Simulation summary

We ran r2SCAN on TiCo7 (space group Fm-3m) (on the lattice of TiRh7) (remark: doubtful) and found that its average nearest-neighbor distance ⟨dNN⟩ is 2.693 Å and its avg. NN distance at the Co site (12 neighbors) is 2.693 Å.

When CuNbO3 (space group C2/m) (+3% biaxial strain in the (100) plane, other dimensions held) is calculated with r2SCAN, the average nearest-neighbor distance ⟨dNN⟩ is 1.865 Å, the distance from oxygen to the closest atom in its first coordination shell is 1.799 Å and the longest center-to-vertex distance in the O coordination polyhedron is 2.088 Å.

When Sc4GaAlN6 (space group Amm2) (on the lattice of Sc4InAlN6) is calculated with HSE06, the average nearest-neighbor distance ⟨dNN⟩ is 2.145 Å and the avg. NN distance at the Ga site (6 neighbors) is 2.245 Å.

When FrGaO2 (space group #122) (cell parameters taken from FrInO2) is calculated with PBEsol, the average nearest-neighbor distance ⟨dNN⟩ is 2.319 Å and the avg. NN distance at the Ga site (4 neighbors) is 1.912 Å.

When PtSeO4 (space group #82) (cell parameters taken from PtSO4) is calculated with r2SCAN, the average nearest-neighbor distance ⟨dNN⟩ is 1.728 Å and the avg. NN distance at the Se site (4 neighbors) is 1.675 Å.

When CaPd2P4 (space group #139) (cell parameters taken from BaPd2P4) is calculated with r2SCAN, the average nearest-neighbor distance ⟨dNN⟩ is 2.415 Å and the avg. NN distance at the Ca site (24 neighbors) is 3.665 Å.

We ran HSE06 on LuGaO3 (space group #74) (cell parameters taken from LuAlO3) and found that its average nearest-neighbor distance ⟨dNN⟩ is 1.950 Å and its avg. NN distance at the Ga site (6 neighbors) is 1.910 Å.

We ran r2SCAN on YNiB2 (space group #38) (cell parameters taken from YNiC2) and found that its average nearest-neighbor distance ⟨dNN⟩ is 1.903 Å and its mean radius of the first coordination shell around the boron site is 1.563 Å.